rutile GeO2 (space group P42/mnm) by PBE+D3(BJ) -> energy relative to the Ima2 structure -131.0 meV/atom
alpha-cristobalite SiO2 by revPBE (remark: doubtful: it includes the strain energy of another functional's geometry) -> energy relative to the Ima2 structure -12.48 meV/atom
ZnGeN2 (space group P21/c) by PET-OMat-S (machine-learned potential) -> energy relative to the Ima2 structure -353.2 meV/atom